Simulation summary

Calculations on an ordered substitutional alloy with Cd occupying 1/8 of the In sites in InP [No. 216] (neutral In7CdP8 supercell, space group F-43m, uniaxial tension along [111], all other stress components relaxed) with DFT (r2SCAN) yield a lateral strain in the [1-10] direction at 15% elongation of -2.7 %, a lateral strain in the [1-10] direction at 17.5% elongation of -2.7 %, a lateral strain in the [1-10] direction at 18.8% elongation of -2.7 % and a lateral strain in the [1-10] direction at 20% elongation of -2.4 %. Calculations on the Cl–vacancy complex (Cl_Te–V_Cd) in cubic CdTe (charge -1, atom: Cd with 1 Cl at 2.74 Å and 3 Te at 2.82 Å, 2.7 Å from the defect) with PBEsol ΔSCF on r2SCAN geometries (remark: such values missed their lab check, which had only other elements) yield a Cd 3d core-electron binding energy shift (ΔCEBE) relative to the pristine lattice of 0.04 eV. With RPBE//rev-vdW-DF2, we obtain for the reaction Hf(CH3O)(MeCp)2(NH2)* + H* → Hf(MeCp)2(NH2)* + CH3OH* on Hf/N-terminated HfN(100) (remark: the barrier may be too low, as DFT didn't follow the whole path; the barrier may be far too high, as the path may not begin at the reactant's lowest pose) an activation energy Ea (reference: reactants adsorbed separately) of 3.02 eV. With HISS, we obtain for O vacancy near the amorphous SiO2/amorphous InGaZnO4 interface (model 2) (1.8 Å into the amorphous SiO2 from interface 1, total charge 0, reaction: among the atoms of Si-Si + H2S, a step that breaks In-O, In-O, In-O, Zn-O, O-H and Si-S and forms In-O, In-O, In-O, In-S, Zn-S, Zn-O and Si-H) (remark: one path at one site in one model; may include a change elsewhere in the stack; only one step of a longer route, starting from an intermediate; not checked against measurements) an EFS relative to neutral site + H2S(g) of -3.40 eV. Calculations on a Zn atom (with a share of the trapped electrons; neighbours O at 1.93, 2.05 and 2.25 Å; nearest metal Zn at 2.44 Å; 1.53 Å from the defect) at an O vacancy (charge 0; the missing O was bonded to 1 In and 3 Zn; nearest metals Zn at 1.5 Å, Zn at 2.0 Å, Zn at 2.4 Å, In at 2.5 Å and Zn at 3.1 Å) in amorphous indium-zinc oxide (1:5 In:Zn) with HSE06 ΔSCF on r2SCAN geometries (remark: not checked against measurements; a learned potential made the glass) yield a core-electron binding energy shift ΔCEBE of Zn 2p from the Zn mean in the defect-free film of -0.11 eV. With PBEsol on HSE06 geometries, we obtain for interstitial H (charge +1; 5.1 Å into the amorphous ZrO2 from the interface; nearest its centre are H at 0.0 Å, O at 1.0 Å and O at 2.0 Å) in a stack of amorphous ZrO2 on amorphous Al2O3 (remark: atoms' shifts narrowly missed their lab check; one small model of the interface; includes a wider rearrangement of the stack) a defect-induced O 1s core-level binding energy shift (initial-state approximation, mean of 2 atoms at 2.8 Å from the defect centre) of 0.06 eV, a change in initial-state Zr 3d binding energy caused by the defect at one atom 2.9 Å from its centre of 0.10 eV, a change in initial-state O 1s binding energy caused by the defect at one atom 3.2 Å from its centre of 0.09 eV, a defect-induced Zr 3d core-level binding energy shift (initial-state approximation, mean of 2 atoms at 3.3 Å from the defect centre) of 0.06 eV, a change in O 1s binding energy on introducing the defect (initial-state model, single atom, lower in value of 2 kinds of site 3.5 Å from the defect centre) of 0.03 eV and a defect-induced initial-state O 1s binding-energy shift for one atom 3.5 Å from the defect center (higher-valued of 2 site types at that distance) of 0.22 eV. With HSEsol, we obtain for the Ga–vacancy complex (Ga_Mg–V_Mg) in periclase (MgO) (lowest-energy configuration for each charge state) (remark: the supercell may bias an open shell's anisotropy; not checked against measurements) a min. slope of formation energy vs. (001) biaxial tensile strain across orientational variants of the defect, q = +1, EF = VBM of -32 meV/%, a maximum dE_f/dε over defect orientations for biaxial tensile strain in the (001) plane, q = +1, EF at the VBM of 6 meV/%, a strain derivative of the defect formation energy for uniaxial stress along [110] (tensile strain positive), charge state +1, EF at the VBM, minimum over defect orientations of -21 meV/% and a max ∂E_form/∂ε for [110] uniaxial stress, tension positive, maximum taken over orientations, charge state q = +1, εF = VBM of 3 meV/%. Calculations on the recoil ejection of MoF from the surface of initially bare Mo(110), then modified (added F: 4.8 per nm²) (kick along the outward normal to the group MoF as a whole with ligands that it shared with its neighbours, which has 10 Mo-Mo, 1 Mo-F and 2 F-Mo bonds to the surface and whose Mo lies 1.37 Å below the highest atom, 0.84 nm² cell at 0 K) with r2SCAN molecular dynamics (remark: this method missed its lab check on differences between elements' cohesive energies; it probably has to squeeze past another atom; the threshold for a recoil of one of its atoms alone could be quite different) yield a threshold recoil energy of 9.55 eV and a recoil threshold in units of the frozen-atom removal energy of 1.12. Calculations on the Si–Y complex (Si_Hf–Y_Hf) in ferroelectric orthorhombic HfO2 (charge 0, spin 1/2, about C1 symmetry, nucleus: Y with 8 O at 2.21 to 2.81 Å, part of the defect, 4.44 Å from the atom with the most spin) with DD-PBE0 on HSE06 geometries (remark: a lower, rearranged state exists; the electron may be partly the host's own; the isotropic part lacks core polarization) yield a ⁸⁹Y isotropic hyperfine coupling constant of 0.09 MHz and an anisotropic ⁸⁹Y hyperfine parameter b (A∥ = a + 2b) of 0.03 MHz. With B3LYP-D4/C-PCM, we obtain for the aqueous-phase oxidation of Ge(OH)3-SiH3 at its Ge-Si bond by a peracetic acid/HF mixture (SiGe cluster model) (3 more explicit waters, c(etchant) = 1 mol/L, etchant preassembled, oxidation in multiple steps) (remark: this method missed its lab check; ωB97M-V's barriers for Ge and SiGe are far above those from measured etch rates) a free energy rise between the two structures that determine the ωB97M-V barrier (25 °C) of 49.8 kJ mol⁻¹. With hybrid DFT (HSE06), we obtain for the Fe–vacancy complex (Fe_Ga–V_N) in α-GaN (spin-polarized, total moment 5 μB at charge state +3 and 4 μB at charge state +2, not the lowest-energy structure but a metastable one at charge state +3) (remark: one charge would lose its carrier to a band; such values missed their lab check) an emission FWHM at 0 K for electron capture in charge state +3 of 0.34 eV. Calculations on a Pb substitutional on Ca (Pb_Ca) in cubic CaF2 with DD-RSH-CAM yield a shortest Pb–F bond length, q = +2 of 2.14 angstrom, a displacement of Pb from the lattice site in charge state +2 of 0.01 angstrom, a shortest Pb–F bond length, q = 0 of 2.48 angstrom, a displacement of Pb from the lattice site in charge state 0 of 0.01 angstrom, a shortest Pb–F bond length, q = -2 of 2.51 angstrom and a displacement of Pb from the lattice site in charge state -2 of 0.34 angstrom. With rev-vdW-DF2, we obtain for SbBr3 in the solid state (molecular crystal, space group Pnma, Z = 4) (remark: this method missed its lab check on differences between like compounds) a zero-point energy change on sublimation of -1.2 kJ mol⁻¹. Calculations on the gas-phase dissociative ionization e⁻ + CoCp(CO)(thf) → Co(CO)(thf)⁺ + Cp + 2 e⁻ (thf: tetrahydrofuran) with B2GP-PLYP-D3(BJ)//ωB97X-D3(BJ) (remark: not checked against measurements; the double hybrid and the other functionals disagree; a ground state's spin is unsure; spin-contaminated) yield a thermochemical threshold Eth(0 K) of 7.93 eV. With RPBE at r2SCAN's lattice, we obtain for S on O's site in wurtzite ZnO [P63mc] (charge 0, C3v symmetry, local vibrational mode: the highest of 2, 2-fold degenerate, in a phonon gap) (remark: its lab check passed, but had no case like this) a harmonic wavenumber ν̃ of 366 cm^-1. Calculations on an In substitutional on Sn (In_Sn) in Zn2SnO4 [No. 91] (under the most favourable growth conditions for the dopant, Δμ_In = -2.98 eV and Δμ_Sn = -3.41 eV relative to the elemental phases) with r2SCAN with HSE06 band edges (remark: not checked against measurements) yield a defect formation energy ΔHD,q (q = +1, EF = EV) of 1.67 eV, a defect formation energy ΔHD,q (q = -1, EF = EV) of 2.87 eV and an E_form (EF at midgap) of 1.23 eV. With rev-vdW-DF2, we obtain for the reaction Sc(CH3)Cp2* → ScCp2* + CH3* on Al/Sc-terminated Al3Sc(111) a Sc–C distance in the transition state, breaking bond of 3.09 angstrom, a magnitude of the imaginary frequency at the transition state in the rigid-slab approximation of 153 cm^-1, a net QTAIM charge on the adsorbate in the transition state of -0.56 e and a zero-point energy contribution to the forward activation barrier of -0.05 eV. Calculations on a Cl atom (bonded to Ge of the surface) of reacted Cl2 (split into Cl (on Ge) and Cl (on Si)) on Si0.5Ge0.5(100) surface with OH bound to the Si atom and H to the Ge atom of each dimer, on alternating sides of the row (areal coverage of 0.82 per square nanometer) with r2SCAN ΔSCF on r2SCAN+rVV10 geometries (remark: one random arrangement of the alloy; other products may be lower) yield a Cl 2p3/2 binding energy (referenced to the vacuum level of the adsorbate-free surface, calibrated to one measured line) of 203.23 eV. Calculations on vacancy-mediated Sc diffusion in IrO2 [No. 136] (on the Ir sublattice, in a pair with one Ir vacancy) with DFT (r2SCAN) (remark: not checked against measurements; activation energies built on it missed their lab check) yield an activation energy for migration in the [110] direction of 4.83 eV, an in-plane (001) migration barrier, upper bound of 4.85 eV, an upper bound on the barrier to 3D long-range migration, Em of 5.15 eV and a maximum saddle-point energy of the dopant-moving jumps, with the lowest dopant–vacancy pair as zero of 2.39 eV. With ωB97M-V/SMD//B3LYP-D4, we obtain for the aqueous reaction of HF2⁻ with [Ga(OH)3-OSi(OH)3]⁻ (a cluster representing a silicate of Ga) that breaks the Ga–O bond (3 additional explicit H₂O, etchant at 1 mol L⁻¹, path starting with binding of the new group at the metal center) (remark: this method missed its lab check; continuum solvation is poor at so high a charge; includes the metal's uptake of water; the metal may hold too few waters; forms with a further bridge, which can be much lower, were left out) a TS3 free energy vs. free reactants (Ga-O bond rupture, 25 °C) of 26.9 kJ mol⁻¹. With DFT-PBEsol, we obtain for the band of the symmetric W-C stretch of C bonded to O and W (one mode per cell) at the reacting site before the step W(CO)5* → W(CO)4* + CO* (earlier: W(CO)6 dissociates at its bond to CO) on clean (0001) surface of ruthenium (supercell cross-section 1.0 nm²) (remark: not checked against measurements) an infrared intensity per cell for polarization perpendicular to the surface of 4.6 km/mol. Calculations on a Ru substitutional on Ti (Ru_Ti) in rutile TiO2 (charge +1, spin 3/2, about D2h symmetry, nucleus: O with 3 Ti at 1.94 to 1.99 Å, 4.57 Å from the atom with the most spin, mean of 8 alike) with PBEsol on HSE06 geometries (remark: the sign means little, as η is near 1) yield a ¹⁷O quadrupole coupling constant of 0.86 MHz. Calculations on a Mo interstitial defect (Mo_i) in zinc-blende GaAs (spin state with total moment 1 μB for defect charge +1 and 0 μB for defect charge 0) with HISS + one-dimensional multiphonon theory with HSE06 coupling (remark: other routes probably dominate; such values missed their lab check badly, and real capture can be far faster) yield a direct multiphonon electron capture cross-section at 300 K, charge state +1 of 4.3e-20 cm². With r2SCAN on HSE06 geometries, we obtain for the Ti–Zn complex (Ti_Al–Zn_Al) in 2H-AlN (charge -1, spin 1/2, about Cs symmetry, nucleus: Al with 4 N at 1.85 to 1.90 Å, 3.19 Å from the atom with the most spin, mean of 2 alike) a Voronoi atomic spin population ρ of 0.005 electrons.